{"formula": "RuAuGe₂ (100)", "sg": "Pmn2₁", "case": "5.5 Å film", "xc": "LDA", "work function Φ [eV]": 4.91}
{"formula": "ordered Ga₀.₂₅Al₀.₇₅As (010)", "sg": "Cm", "case": "9.9 Å film", "xc": "PBE", "valence band maximum below the vacuum level [eV]": 5.36}
{"formula": "SnS₂", "case": "ultrathin sheet", "xc": "revTPSS", "calculated E_g [eV]": 1.66}
{"formula": "SnSiO4", "sg": "I-4", "case": "(100) surface, 5.3 Å film", "xc": "PBEsol", "valence band maximum below the vacuum level [eV]": 7.73}
{"formula": "breithauptite (NiSb)", "sg": "P63/mmc", "case": "(11-20) surface, 7.8 Å film", "xc": "r2SCAN", "work function Φ [eV]": 4.81}
{"formula": "Al₂B₃N₅", "sg": "C2", "case": "neutral N vacancy (site 2 of 3), 30-atom cell", "xc": "PBEsol", "net spin magnetic moment per cell [μ_B]": 1, "maximum local spin moment [μ_B]": 0.073}
{"formula": "YTi₂AlN₄", "sg": "P-42m", "xc": "PET-MAD-S 1.6 (machine-learned potential)", "G_H [GPa]": 71.95, "E_VRH [GPa]": 190.0, "max. Γ phonon freq. (computed cell) [1/cm]": 650.8, "energy of mixing ΔE_mix (reference states: Y₃AlN₄ and Ti₃AlN₄, both in space group P-43m) [meV per atom]": 31.54, "Poisson's ratio (Hill)": 0.320, "polycrystalline longitudinal sound velocity [km s⁻¹]": 7.958}
{"formula": "K₂MgH₄", "sg": "I4/mmm", "case": "O substitutional on H (2-fold site), under +3.6% of biaxial strain in the (001) plane, 12.5% O", "xc": "PBEsol", "net spin magnetic moment per cell [μ_B]": 1, "maximum local spin moment [μ_B]": 0.152}